Crystal, System, Theory, Remark, Distance from the attacked Si to the leaving Si [Å], Distance from the attacked Si to the molecule's N [Å], Distance from the molecule's N to the transferred H [Å], Distance from the leaving Si to the transferred H [Å]
silicon-rich hydrogenated amorphous silicon nitride (SiN:H) with 13% H (modelled as Si52N56H16), "reaction Si-Si + NH3 → Si-NH2 + H-Si of one molecule with one Si-Si bond, at one 2.43 Å bond picked for a low transition state, with the attacked Si bonded to 3 N and 1 Si, and the leaving Si to 1 H, 2 N and 1 Si at angles of 106°, 110° and 117° to the bond, with the molecule beside it, before it reacts", r2SCAN+rVV10, the glass is a bond-switching model, 2.44, 4.32, 1.02, 3.26